Computed values

freestanding HfO$_2$ membrane with (100) faces and 6 cation layers, derived from the antipolar orthorhombic Pbca polymorph, indexed on a 10.0 × 5.2 × 5.0 Å cell, with 1 × (O replaced by NH) on each face per 26 Å² cell by HSE06 on r²SCAN+rVV10 geometries (remark: not checked against measurements; the bare film is only metastable) => reaction energy ΔE per replacement of O with NH on the pristine film, consuming NH$_3$ and releasing H$_2$O (negative if favourable) 1.031 eV
freestanding ZrO$_2$ membrane with (100) faces and 6 cation layers, derived from the antipolar orthorhombic Pbca polymorph, indexed on a 10.1 × 5.3 × 5.1 Å cell, with 3 H2O taken up on each face per 27 Å² cell by one-shot HSE06 on r²SCAN+rVV10 orbitals and geometries (remark: the same calculation in r2SCAN+rVV10 missed its lab check; the bare film is only metastable) => integral adsorption energy per H$_2$O, starting from the uncovered film (negative for exothermic uptake) -1.148 eV
free-standing (101) slab of polar orthorhombic (Pca21) Hf$_{0.5}$Zr$_{0.5}$O$_2$ with 4 cation layers, polar axis c, Hf and Zr in alternate planes, with 3 H2O taken up on each face and 1 × (H⁺ taken off on the positive face and H⁺ added on the negative face) per 37 Å² cell by PBEsol on r²SCAN+rVV10 geometries (remark: not checked against measurements; the bare film is only metastable) => ΔE$_{ads}$ per cell for H$_2$O on the clean film (negative for exothermic adsorption) -8.655 eV